Computed values

r2SCAN predicts that hydrogen interstitial at the Ga-core Lomer edge dislocation in GaP in F-43m (Burgers vector 1/2⟨110⟩, line along ⟨110⟩, glide plane (001), core structure: 5/7 ring, one defect per 15.4 Å of line) (remark: the crystal between the cell's cores is strongly sheared) has a distance from H to its nearest atom (at the core, charge +1) of 1.69 Å, a Löwdin charge of H (at the core, charge +1) of -0.09 e, a distance of its best site from the core's centre (charge +1) of 1.2 Å and an excess Voronoi volume of its best site in the clean core (charge +1) of -0.1 %.